formula	space group	case	functional	remark	total spin moment per cell [Bohr magnetons]	largest atomic spin magnetic moment [Bohr magnetons]
YSeF	P4/nmm, no. 129	neutral V_Se, 24 atoms per supercell	hybrid DFT (HSE06)	doubtful	0.250	0.021
V3O7	Pmmn, no. 59	Cl_O (site 1 of 3), 1 out of 28	DFT (LDA)	doubtful: the moment doesn't fit the electron count, so bands are partly filled on this k-mesh	4.648	1.236
CdTiO3	Pmc2_1, no. 26	vanadium on the Ti site, 1 out of 8	AK13	-	0.998	1.033
wurtz-stannite Cu2MnSiSe4	-	Co_Cu, 1 out of 8	DFT (r2SCAN)	-	22	4.408
TiFeCo4	F-43m, no. 216	-	DFT (PBEsol)	doubtful	29.12	2.762
Mg5VO6	C2/m	neutral Mg vacancy (site 3 of 3), 36-atom cell	DFT (r2SCAN)	-	7	1.973
Sc2InF7	Cmmm, no. 65	neutral F_i, 30 atoms per supercell	HLE17	-	1	0.483
Si8C7Ge	F-43m, no. 216	P_C (site 2 of 2), 1 out of 28	r2SCAN+D3(BJ)	doubtful: the moment doesn't fit the electron count, so bands are partly filled on this k-mesh	0.750	0.006
LiAgCl2	I-42d, no. 122	Se_Cl, 1 out of 16	DFT (r2SCAN)	-	1	0.322
chalcopyrite MgSiAs2	I-42d	Fe substituting for Si, 1 in 8	MS-PBEl	-	4	3.236
CaWO4	I4_1/a, no. 88	Mg_W, 1 out of 8	SOGGA	-	3.999	0.672
KAlC2O6	R-3, no. 148	neutral V_Al, 40 atoms per supercell	N12	-	2.999	0.271